gaseous SnCl3I⁻, doublet, anion of: trichloroiodotin / ωB97X-D3(BJ) / ZPVE: 0.090 eV / lowest harmonic vibrational wavenumber: 34 cm^-1 / highest ν$_{harm}$: 328 cm^-1
ordered Ge$_{0.25}$Si$_{0.75}$ (space group P-4m2, No. 115), substitutional lanthanum impurity at the germanium site, ordered compound, μ$_{i}$ set to the pure elements / HSE06 (remark: a hybrid suits this metal reservoir poorly; not checked against measurements) / formation energy with the Fermi level at midgap: 2.49 eV / favored charge state for the Fermi level at the gap center: -1 e / E$_{f}$(q = +1, E$_{F}$ = E$_{VBM}$): 2.10 eV / E$_{f}$(q = -1, E$_{F}$ = E$_{VBM}$): 2.95 eV
Σ5 (001) twist grain boundary in fluorite NiSi2 / GGA-PBEsol (remark: not checked against measurements; a lower structure may exist) / work of separation of the interface: 2.71 J/m2
gas-phase reaction GeH2(NH3) → GeH2 + NH3 / ωB97M(2)//PBE0-D3(BJ) (remark: not checked against measurements) / bond-breaking enthalpy at 298 K: 93.1 kJ/mol